rev-vdW-DF2 gives the Al2 Ba1 Sn2 (100) surface [P4/nmm, tetragonal] (film thickness 5.1 Å) a work function φ of 3.9 eV.
DFT-PBEsol gives the (10-10) surface of Sc6Zr2Ag [P-62m] (7.3 Å film) a work function φ of 3.8 eV.
HSE03 predicts that the (001) surface of Hf2Pd2Au [Cmcm] (9.7 Å film) has a work function φ of 4.2 eV.
DFT-PBEsol gives the Pt3 Rh5 (110) surface [P4/mmm, tetragonal] (film thickness 3.8 Å) a work function φ of 5.7 eV.